First-principles data

Task: estimate the PBEsol result for hexagonal tungsten monocarbide (+4.5% shear strain between [0001] and [11-20]).
Answer: density of states within about 0.2 eV of the Fermi level 0.152 states/eV per atom, mean Fermi velocity 5.333 10⁵ m/s, energy relative to the unstrained cell 20.87 meV/atom and shear stress 14.36 GPa